First-principles data

Task: estimate the r2SCAN with HSE06 band edges result for the Se_O defect in cubic yttrium oxide (with the pure elements as reservoirs) (remark: not checked against measurements).
Answer: formation energy with Fermi level in mid gap 5.08 eV and most stable charge with Fermi level in mid gap 0.00 e

Task: estimate the r2SCAN with HSE06 band edges result for the As_Cd defect in zinc-blende cadmium sulfide [F-43m, #216] (with the pure elements as reservoirs) (remark: not checked against measurements).
Answer: formation energy with Fermi level in mid gap 2.34 eV and most stable charge with Fermi level in mid gap 1 e

Task: estimate the DFT-HSE06 result for the Ni_i defect in zinc-blende aluminum phosphide (with the pure elements as reservoirs) (remark: a lower state may be missing; a hybrid suits this metal reservoir poorly; not checked against measurements).
Answer: formation energy with Fermi level in mid gap 0.75 eV, most stable charge with Fermi level in mid gap 0.00 e, formation energy with Fermi level at valence band top (charge +1) -0.34 eV and formation energy with Fermi level at valence band top (charge 0) 0.75 eV

Task: estimate the r2SCAN with HSE06 band edges result for B on Si's site in 4H-SiC [P63mc] (on the 2b site with 4 C neighbours at a mean 1.89 Å, with the pure elements as reservoirs) (remark: not checked against measurements).
Answer: formation energy with Fermi level in mid gap 1.80 eV and most stable charge with Fermi level in mid gap -1 e